BHCl(ads) → BCl(ads) + H(ads) on the Rh(100) surface by r2SCAN+rVV10//rev-vdW-DF2 (remark: not checked against measurements) -> ΔE_rxn (species adsorbed separately) -0.99 eV
mono-F-terminated Ge(110), one F per top-layer Ge, etch step (*Ge)(*GeF)GeF2 + Cl(g) → (*Ge)GeClF2 + *GeF• (Cl• breaking the Ge-Ge chain bond; once the site has reacted with 1 F2), surface area of 1.36 nm² per cell by rev-vdW-DF2//r2SCAN+rVV10 (remark: not checked against measurements; without the halogen atom's spin-orbit coupling) -> E(product) − E(separated reactants) -1.94 eV
breakdown of Ir(CH2CH)(C2H4) already adsorbed on iridium (100) into Ir(CH2CH)* and C2H4* by rev-vdW-DF2 (remark: this method puts whole depositions too far uphill) -> ΔE_rxn (species adsorbed separately) 0.27 eV